Formula, Space group, Case, Functional, Remark, Result
O_i near the a-HfO2/1L-WS2 interface, -, "0.1 Å into the monolayer WS2 from interface 1, bonded to 1 S at charge 0, bonded to 1 H + 1 Hf at charge -2, Fermi level at the VBM of monolayer WS2, against O2 molecules", r2SCAN+rVV10, one site in one model; the defect moves or rebonds away from this site; not checked against measurements, E_f (q = -2) 0.65 eV
fluorinated monoclinic HfO2(001) with 7.6 × 10¹⁴ bridging F atoms/cm², -, "surface Hf atom (bonded to 4 O and 2 F, and to N of the adsorbate; 1.1 Å below the adsorbate-free surface's top heavy atom) beside intact adsorbed N2, coverage 0.95 per nm²", PBEsol ΔSCF on r2SCAN+rVV10 geometries, "its lab check passed, but had no case like this; one of several forms of this termination; the surface is metastable, as it has a lower form; its calibration, in a metal, may not carry over; less sure for a transition metal in a compound", "Hf 4f7/2 binding energy (referenced to the vacuum level of the adsorbate-free surface, calibrated to one measured line) 22.37 eV"
Ga replacing Si near the interface of an amorphous SiO2 layer on amorphous InGaZnO4, -, "0.1 Å into the amorphous SiO2 from interface 1, at a site bonded to 4 O, Fermi level at the VBM of amorphous InGaZnO4, against α-Ga and Si", HSE06, one site in one model; a hybrid's energy for a metal is a doubtful reference; not checked against measurements, E_f (q = 0) 5.04 eV; E_f (q = -1) 6.10 eV
"amorphous multicomponent oxide with In, Ga and Zn cations in a mole ratio of 3:1:1", -, "O atom (bonded to 2 Ga and 1 Zn; 2.77 Å from the defect) at an O vacancy holding two H (charge 0; as two H on metals; the missing O was bonded to 4 In; nearest metals In at 2.1 Å, In at 2.2 Å, In at 2.4 Å, In at 2.6 Å and In at 3.8 Å)", r2SCAN, not checked against measurements; a learned potential made the glass; the structure isn't a minimum in HSE06; with the core hole its sign may differ, "initial-state O 1s core-level binding energy shift relative to the O average in the defect-free film 0.16 eV; ΔE_B(O 1s, initial state) with respect to the same site in the defect-free cell 0.04 eV"
hydroxylated α-Al2O3(0001) slab carrying 15.3 bridging OH groups per square nanometer of surface, -, "C atom (bonded to 3 H and N; one of 6 alike) of intact adsorbed Ta(NtBu)(NMe2)3, coverage 0.73 per nm²", r2SCAN+rVV10, -, minimum C–H bond length 1.09 angstrom; longest C–H bond length 1.10 angstrom; r(C-N) 1.46 angstrom; Δz above the uppermost heavy atom of the adsorbate-free surface 2.8 angstrom
"near-interfacial V_O in an amorphous La2O3/SiO2 bilayer, both layers amorphous", -, "5.8 Å into the amorphous SiO2 from interface 2, at a site bonded to 2 Si", HSE06, one site in one model, "net spin magnetic moment in charge state +1 1 Bohr magnetons; closest Si–Si distance across the vacancy at charge +1 5.53 angstrom; Hirshfeld spin moment of the Si atom carrying the most spin, charge state +1 0.61 Bohr magnetons"
rearranged amorphous SiO2 surface with free OH at an adsorbed HF coverage of 4.1 nm⁻², -, "removal of one surface atom as SiF4(g), 1.45 nm² cell", RPBE//r2SCAN+rVV10, "not checked against measurements; a rebuilt layer, which a real surface needn't reach; an upper bound; one patch of a glass that a learned potential made", "energy required for removal at the least strongly held site found, any ligands being taken from the surface 5.42 eV"
elemental tantalum, Im-3m, "suspended 1.97 nm diameter [111]-oriented nanowire, 48 atoms per repeat", r2SCAN, -, average relaxation-induced bond strain with respect to the ideal as-cut geometry -1.3 %; maximum internuclear distance across the wire 18.4 angstrom
amorphous Ga-Zn oxide (Ga:Zn = 2:1), -, "Zn atom (bonded to 4 O; 3.57 Å from the defect) at interstitial H (charge +1; as a hydroxyl; nearest metals Ga at 2.4 Å, Zn at 2.4 Å, Ga at 2.6 Å, Ga at 3.1 Å and Ga at 3.3 Å)", LAK on r2SCAN geometries, such values missed their lab check; a learned potential made the glass, QCC C_Q for Zn-67 -28.2 MHz
"W(110)-(2×1)-O (θ = 1/2, 3-fold hollow sites)", -, "surface W atom (bonded to O and 10 W, and to F of the adsorbate; 1.2 Å below the adsorbate-free surface's top heavy atom; one of 3 alike) beside reacted MoF6 (split into F5Mo (on O and W) and F (on W)), coverage 0.88 per nm²", r2SCAN+rVV10, other products may be lower, r(W-O) 2.04 angstrom; smallest bonded W–W distance 2.62 angstrom; maximum bond distance r_max(W–W) 3.16 angstrom; d(W–F_ads) 2.11 angstrom
H at V_O in a-InGaSnZnO (In:Ga:Sn:Zn = 2:1:1:2 at.), -, -, r2SCAN, a learned potential made the glass; not checked against measurements, "standard deviation of the minimum single-jump activation energy across sites (H hopping among metals, charge +1) 0.62 eV"
Ru(0001) with a (2×2) O adlayer at quarter-monolayer coverage in hcp hollows, -, "band of the Ti-Cl stretch of Cl bonded to Ti (one mode per cell) at the reacting site after the step TiCl4 → TiCl3* + Cl*, 1.0 nm² cell", PBEsol, the product may have lower forms, mean bond distance of the stretching bonds 2.207 angstrom